Simulation summary

crystal & symmetry & theory & result \\
\hline
hexagonal intermetallic YRu3AlSn & P6/mmm, #191 & optPBE-vdW & V/N 18.5 Å³/atom \\
cubic LiTlGeF6 & F-43m, #216 & PBEsol & lowest zone-centre optic mode frequency (negative when imaginary) 86.18 cm^-1; relative permittivity εr (electronic contribution, averaged over directions) 2.518; long-wavelength index of refraction (isotropic average) 1.587; birefringence (ne − no) 0.000 \\
rhombohedral Ge2O3H2 & R-3, #148 & TM & computed Eg (direct) 5.024 eV \\
monoclinic manganese platinum selenide MnPtSe4 & C2/m, #12 & r2SCAN+rVV10 & crystallographic density Dx 7.374 g/cm3; average distance from each atom to its closest neighbor 2.507 Å; unit cell dimension a 12.64 Å; b lattice parameter 3.671 Å; unit-cell parameter c 6.314 Å; angle between the a and c axes of the conventional cell 119.6 ° \\